| Formula | Space group | Case | Functional | γ_surf [J m⁻²] |
|---|---|---|---|---|
| PtNiSi | F-43m | (110) face, thickness t = 7.8 Å | SevenNet-l3i5 (machine-learned potential) | 1.30 |
| TiMoP2 | Imm2 | (010) face, thickness t = 9.8 Å | DFT-PBEsol | 2.74 |